Calculated properties

With PET-OMat-S (machine-learned potential), we obtain for a (11-20) slab of CuNiLa2O6 (R-3) (10.9 Å thin film) a surface energy σ of 0.79 J/m2.
Calculations on a (11-20) slab of LuFrSe2 (R-3m) (6.2 Å thin film) with mBEEF yield a conduction band minimum below the vacuum level of 2.23 eV.
With EV93, we obtain for PbZnSe2 (P4/mmm) an electronic density of states near the Fermi level (within about 0.4 eV) of 0.210 states/eV per atom.
Calculations on the (110) surface of LaHfRh2 (P4/mmm) (9.2 Å film) with HSEsol yield an electronic density of states near the Fermi level (within about 0.2 eV) of 0.568 states/eV per atom.
With DFT (PBEsol), we obtain for the (110) surface of CaYCu2Ga4 (Amm2) (8.9 Å film) a calculated electronic band gap of 0.00 eV.
With PET-OMat-S (machine-learned potential), we obtain for MgSnN2 (Pna21) a formation enthalpy of -0.41 eV per atom.
Calculations on Mo_Ta in Ta2O5 (Cmmm) (with 25% molybdenum) with PBEsol+DMFT yield a maximum long-time d-shell magnetic moment in the paramagnetic phase of 0.884 μ_B and a highest instantaneous on-site magnetic moment of the d electrons of 1.656 μ_B.
Calculations on Mo_Si in ZnSiO3 (Ibam) (1-in-8 replacement) with HSE06 hybrid DFT yield a calculated largest energy gap near the Fermi level of 2.753 eV, a calculated energy gap between occupied and unoccupied states of 2.356 eV, a net spin magnetization integrated over the cell of 2 μ_B and a max. atomic spin moment m_s of 1.074 μ_B.
With r2SCAN meta-GGA, we obtain for a (11-20) slab of GaTi4C2As (P-6m2) (7.7 Å thin film) an E_vac − E_F of 3.70 eV.
With DFT (PBEsol), we obtain for Au2HgSiSTeSe2 (Cm) (remark: doubtful) a unit-cell edge length b of 8.173 Å.
Calculations on LaPtAs (P63/mmc) with DFT (PBEsol) yield an electronic density of states near the Fermi level (within about 0.4 eV) of 0.377 states/eV per atom.
Calculations on H_i^{×} in VTi2ZrN4 (F222) (relative to the pure elements, supercell of 32 atoms) with r2SCAN-L (remark: doubtful: it includes the strain energy of another functional's geometry) yield an energy of formation of 2.27 eV.